At the HSE06 on r2SCAN geometries level, an O atom (bonded to 1 In, 1 Ga and 1 Zn; 2.74 Å from the defect) at interstitial H (charge -1; as H on metal; nearest metals Zn at 1.6 Å, Zn at 1.7 Å, Zn at 3.0 Å, Ga at 3.1 Å and Zn at 3.2 Å) in amorphous InGaZnO4 (remark: such values missed their lab check; a learned potential made the glass; usually not the lowest form at this charge) shows an electric quadrupole coupling constant C_Q of the O-17 nucleus of 4.63 MHz.